At the PBEsol ΔSCF on r2SCAN+rVV10 geometries level, a surface Zr atom (bonded to 6 O and H; 1.8 Å below the adsorbate-free surface's top heavy atom) beside intact adsorbed SiH2(NHtBu)2 on ZrO2(-111) (monoclinic, hydroxylated, bridging OH at 4.5 nm⁻²) (coverage 0.75 per nm²) (remark: its lab check passed, but had no case like this; a bond of the surface opens; less sure for a transition metal in a compound) shows a Zr 3d5/2 binding energy shift relative to the substrate peak of 0.04 eV.